First-principles data

compound; symmetry; method; abs(m_spin) on V (SOC) [μ_B]
O9Sr3Ta2V; P-3m1; r2SCAN+U; 1.96